Simulation summary

| crystal | space group | functional | harmonic mean of the directional hole effective masses [m₀] |
|---|---|---|---|
| monoclinic Sn₂SiGeO₈ | Pm | mBJ | 2.056 |
| monoclinic W₂MoS₃Se₃ | Cm | DFT (LDA) | 0.750 |